Formula  Symmetry  Case  Functional  Remark  Density of electronic states g(E) within roughly 0.4 eV on either side of the Fermi level [states/eV per atom]
Mg12In3Bi  P4/mmm, no. 123  Cu substituting for Mg (site 1 of 5), on 1 of 24 sublattice sites  BEEF-vdW  doubtful  0.383
Y2CuO4  Cmce  -  r²SCAN+SOC  -  0.135
HfTaGe  I4/mmm, no. 139  Zr substituting for Hf, 10% Zr-doped  HSE06  -  0.342
Sr2ZrAlO6  Fm-3m, no. 225  -  HSE12s  -  0.376
ZrTi3NbN5  R3m  -  r²SCAN  -  0.405
Sc3TiN4  Cmmm, no. 65  neutral Sc vacancy (site 2 of 2), periodic cell with 32 atoms  r²SCAN  -  0.095
Ca2RhPdSn4  Amm2  neutral Sn-on-Pd antisite, 32-atom cell  PBEsol  -  0.388
SrRh2Zn2  Fmmm, no. 69  Cd substituting for Zn (5-fold site), on 1 of 12 sublattice sites  PBEsol  -  0.644
NbPt2  Immm, no. 71  Pb substituting for Pt, on 1 of 18 sublattice sites  r²SCAN  -  0.497
Sr4AgPtPd6Al8  I-42m, no. 121  -  optPBE-vdW  -  0.508
Cu3AsSe4  Pmn21, no. 31  neutral native Se interstitial, periodic cell with 32 atoms  HSE06  -  0.225
LaZrNi8B2  P6/mmm, no. 191  -  r²SCAN+rVV10  -  0.566
cobaltous sulfide (CoS)  P-3m1, no. 164  -  r²SCAN  -  0.612
ScHf6N8  Fm-3m, no. 225  -  r²SCAN  doubtful  0.164
MgSnIn4Se8  R3m, no. 160  neutral In vacancy (4-fold site), periodic cell with 28 atoms  PBEsol  -  0.111
Ca2PtPd3Al4  P-4m2, no. 115  neutral Pd on the Pt site, periodic cell with 40 atoms  HSE12s  -  0.388